Calculated properties

crystal; case; method; remark; result
amorphous In-Zn oxide (In:Zn = 1:2); "In atom (bonded to 6 O; 3.98 Å from the defect) at an O vacancy (charge +2; the missing O was bonded to 2 In and 1 Zn; nearest metals In at 2.1 Å, Zn at 2.2 Å, In at 2.3 Å, Zn at 2.6 Å and Zn at 3.2 Å)"; HSE06 on r²SCAN geometries; "such values missed their lab check, which had only other elements; a learned potential made the glass"; ¹¹⁵In quadrupolar coupling constant C_Q -163 MHz
dissociation of gaseous Cr(C6H6)(CO)3⁻ into Cr(C6H6)(CO)2⁻ and CO; -; ωB97M-V//ωB97X-D3(BJ); "not checked against measurements; the double hybrid and the other functionals disagree; the ion is at best metastable; a dipole-bound anion wouldn't show in this basis"; E_diss at 0 K 0.99 eV
interstitial chlorine just below the silicon-terminated (10-12) surface of NbSi2; 1.0 Cl atoms/nm², most stable site 2.15 to 4.3 Å deep; rev-vdW-DF2; metastable, as a structure with a displaced host atom lies over 1 eV lower; "vertical offset of Cl above the highest atoms of the clean substrate -4.27 Å; nearest-neighbor Cl–Si distance 2.24 Å; nearest-neighbor Cl–Nb distance 2.30 Å; net charge on chlorine (Bader partitioning) -1.04 e"
clean InSb(110); "reaction Ga(C2H5)3(g) → Ga(C2H5)2* + C2H5* (dissociative adsorption; Ga(C2H5)2 goes to the Sb atom and C2H5 to the In atom) at two bonded surface atoms (bare In and bare Sb), 1.80 nm² cell"; ωB97M-V//r²SCAN+rVV10; r2SCAN+rVV10 missed its lab check on barriers; "Ea from the adsorbed state 0.30 eV; ΔETS with reactants at infinite separation as reference -0.67 eV; backward reaction barrier 0.46 eV; max(Ej − Ei) over all states i and later states j of the reaction path 0.30 eV"
rock-salt MgO:Al,Li with 2 Al_Mg and 2 Li_Mg in 16 formula units; lowest arrangement found, stress-free, space group P4/mmm, pseudocubic axes a ≤ b ≤ c; r²SCAN+rVV10; not checked against measurements; "length of lattice vector a 4.121 Å; unit cell parameter b 4.158 Å; cell parameter along the c axis 4.158 Å; V/f.u. 17.81 Å^3"
F interstitial at the Si-terminated NiSi2(111)–N-terminated TiN(111) coincidence interphase boundary; most stable interstitial site that displaces no host atom, one solute atom per 0.88 nm², matched at 7:12 surface cells, rotated by 10.9°, TiN strained by -2.8% and -2.8%; DFT (r2SCAN); "not checked against measurements; an idealized interface, with no sites tried inside the TiN"; E_seg relative to a bulk NiSi2 interstitial site (negative = bound) -2.11 eV
reaction Ru(chd)(CO)3* → Ru(CO)3* + chd* on Ru(0001) precovered with 3.8 CO per nm²; 1.59 nm² cell, chd: 1,3-cyclohexadiene; rev-vdW-DF2; "this method missed its lab check on clean surfaces' barriers; only an estimate, as no saddle converged"; "activation barrier relative to the adsorbed reactant 1.64 eV; Ea,app (from the gas-phase reactant) -2.14 eV"
reaction Al(N(CH3)2)2(MeCp)* → Al(N(CH3)2)2* + (MeCp)* on Al-terminated D023-ZrAl3(110); -; rev-vdW-DF2; this method missed its lab check; "activation barrier relative to the adsorbed reactant 0.47 eV; Ea,app (from the gas-phase reactant) -2.63 eV"